At the DFT (r2SCAN) level, the tetragonal Ga4YSr (1 0 0) surface (I-4m2) (film thickness 4.2 Å) shows a density of states within about 0.2 eV of the Fermi level of 0.679 states/eV per atom. At the DFT-PBEsol level, the tetragonal SnNi2Ti2 (1 0 0) surface (P4_2/mnm) (film thickness 13.5 Å) shows a density of states within about 0.2 eV of the Fermi level of 0.728 states/eV per atom. At the MS-PBEl level, a (110) film of ZrAu2Ga (about 9 Å thick) shows a density of states within about 0.2 eV of the Fermi level of 0.652 states/eV per atom. According to r2SCAN+D3(BJ)-ATM, tetragonal RhTa5 (P4/mmm) has a density of states within about 0.2 eV of the Fermi level of 0.766 states/eV per atom. According to r2SCAN+SOC, the tetragonal Ga2PdRhLa (1 0 0) surface (P4/nmm) (film thickness 6.5 Å) has a density of states within about 0.2 eV of the Fermi level of 0.668 states/eV per atom. According to DFT (LDA), the hexagonal NiCa6Sb2 (10-10) surface (P-62m) (film thickness 21.4 Å) has a density of states within about 0.2 eV of the Fermi level of 0.631 states/eV per atom. According to DFT (r2SCAN), the tetragonal nickel(II) telluride (1 0 0) surface (I4/m) (film thickness 4.5 Å) has a density of states within about 0.2 eV of the Fermi level of 0.895 states/eV per atom. According to SCAN+rVV10, the tetragonal In2Sc3Mg (1 1 0) surface (P4/mmm) (film thickness 5.0 Å) has a density of states within about 0.2 eV of the Fermi level of 1.098 states/eV per atom. According to DFT (r2SCAN), Ta3MoAs3P (Cm) has a density of states within about 0.2 eV of the Fermi level of 0.372 states/eV per atom. According to DFT (r2SCAN), the trigonal VTi3C2P2 (11-20) surface (P3m1) (film thickness 6.2 Å) has a density of states within about 0.2 eV of the Fermi level of 0.487 states/eV per atom. At the rev-vdW-DF2 level, the (010) surface of CaNi2In2 (C2/m) (8.0 Å film) shows a density of states within about 0.2 eV of the Fermi level of 0.699 states/eV per atom. At the HISS+SOC level, a (110)-oriented slab of ZnIrMg (≈9 Å thick, Mg → In substitution at the outermost Mg sites) shows a density of states within about 0.2 eV of the Fermi level of 0.364 states/eV per atom. According to hybrid DFT (HSE06), the cubic RhNb3 (1 1 0) surface (Fm-3m) (film thickness 9.0 Å) has a density of states within about 0.2 eV of the Fermi level of 0.623 states/eV per atom. At the DFT (r2SCAN) level, the tetragonal InHfSc2 (1 1 0) surface (P4/mmm) (film thickness 4.6 Å) shows a density of states within about 0.2 eV of the Fermi level of 0.964 states/eV per atom. According to DFT (r2SCAN), tetragonal AlZn4Pd5 (P4/mmm) has a density of states within about 0.2 eV of the Fermi level of 0.374 states/eV per atom. At the HSE12 level, the hexagonal Rh2Mg (10-10) surface (P6_3/mmc) (film thickness 4.4 Å) shows a density of states within about 0.2 eV of the Fermi level of 0.539 states/eV per atom.